Simulation summary

compound; symmetry; system; method; remark; result; experiment
FeVTa2; Fm-3m; (110) surface, slab thickness = 8.7 Å; r2SCAN meta-GGA; -; D(E) averaged from about 0.2 eV below to about 0.2 eV above EF 1.134 states/eV per atom; -
NiTaTe2; Pmna; two-dimensional structure, number of layers: 2; HSE06+D3(BJ); -; D(E) averaged from about 0.2 eV below to about 0.2 eV above EF 0.355 states/eV per atom; -
Co2TlSe2; I4/mmm; -; DFT-LDA; -; "D(E) averaged from about 0.2 eV below to about 0.2 eV above EF 0.887 states/eV per atom; spin polarization around the Fermi energy 8.72 %; largest atomic spin magnetic moment 0.628 μB"; ordered moment 0.46 μB (for Co, incommensurate helical structure, moments in ab-plane, neutron diffraction)
AlNb4GeC2; P-6m2; -; vdW-DF3-opt2; -; D(E) averaged from about 0.2 eV below to about 0.2 eV above EF 0.393 states/eV per atom; -
HgCu2GeSTe3; Cm; -; r2SCAN meta-GGA; -; D(E) averaged from about 0.2 eV below to about 0.2 eV above EF 0.042 states/eV per atom; -
Ca2LaN2; R-3m; (11-20) surface, 3.7 Å film; DFT (PBEsol); -; D(E) averaged from about 0.2 eV below to about 0.2 eV above EF 0.272 states/eV per atom; -
Nb2Au; -; (100) film, about 8 Å thick, with Ta for the outermost Nb; DFT (PBEsol); -; D(E) averaged from about 0.2 eV below to about 0.2 eV above EF 0.820 states/eV per atom; -
Sn2Pt4YCa; P-6m2; (11-20) surface, slab thickness = 4.5 Å; DFT (PBEsol); doubtful; D(E) averaged from about 0.2 eV below to about 0.2 eV above EF 0.600 states/eV per atom; -
GaRhLa; -; (10-10)-cut slab, around 12 Å in thickness, indices relative to the ordered structure's axes, outermost La exchanged for Nd; DFT (PBEsol); -; "D(E) averaged from about 0.2 eV below to about 0.2 eV above EF 1.098 states/eV per atom; spin polarization around the Fermi energy 38.43 %; largest atomic spin magnetic moment 3.309 μB"; -
PtFe2Mn; I4/mmm; (100) surface, slab thickness = 3.6 Å; HSE06 hybrid DFT; not the ground state; "D(E) averaged from about 0.2 eV below to about 0.2 eV above EF 0.266 states/eV per atom; spin polarization around the Fermi energy -19.95 %; largest atomic spin magnetic moment 4.330 μB"; -
ZnMn2Zr3; P4/mmm; (110) surface, slab thickness = 4.5 Å; DFT (PBEsol); -; "D(E) averaged from about 0.2 eV below to about 0.2 eV above EF 1.357 states/eV per atom; spin polarization around the Fermi energy -25.92 %; largest atomic spin magnetic moment 1.909 μB"; -
PtTa; P4/mmm; (101) surface, slab thickness = 13.8 Å; r2SCAN+SOC; -; D(E) averaged from about 0.2 eV below to about 0.2 eV above EF 0.623 states/eV per atom; -
InIr2W; P4/mmm; (110) surface, slab thickness = 12.1 Å; r2SCAN+SOC; -; D(E) averaged from about 0.2 eV below to about 0.2 eV above EF 0.521 states/eV per atom; -
Ag2Au4Ca; I4/mmm; (101) surface, slab thickness = 4.3 Å; DFT-LDA; -; D(E) averaged from about 0.2 eV below to about 0.2 eV above EF 0.351 states/eV per atom; -
CuPt3Sc3Ge2; P-62m; (10-10) surface, slab thickness = 5.7 Å; r2SCAN+SOC; -; D(E) averaged from about 0.2 eV below to about 0.2 eV above EF 0.649 states/eV per atom; -
FeZr2Sc; Pnma; (001) surface, slab thickness = 8.5 Å; HSE03; -; D(E) averaged from about 0.2 eV below to about 0.2 eV above EF 1.026 states/eV per atom; -